Simulation summary

Calculations on Ca₂O₂Cl₃ (C2/m) with MACE-MPA-0 (machine-learned potential) (remark: doubtful: it relaxed to a cell whose proportions differ from the given one's by over 8%) yield a shear modulus (Hill average) of 10.85 GPa, a Young's modulus (Hill average) of 28.35 GPa, a Poisson's ratio (Hill average) of 0.307, a longitudinal speed of sound in a polycrystal of 4.110 km/s, a transverse speed of sound in a polycrystal of 2.169 km/s and an elastic Debye temperature of 255.8 K.
With DFT-PBEsol, we obtain for Au₂Ag₂Al (I4/mmm) a formation energy of -0.21 eV per atom.
With PET-OMAD-S (machine-learned potential), we obtain for ordered Ge₀.₁₂₅Si₀.₈₇₅ (P3m1) (biaxially strained by -0.5% in the (101̄0) plane) a volume of 20.2 Å³ per atom.
With DFT-PBEsol, we obtain for SrAlZn₂Si₂ (P3̄m1) (remark: doubtful) a resistivity times mean free path, ρλ (along c) of 28.04 10⁻¹⁶ Ω m².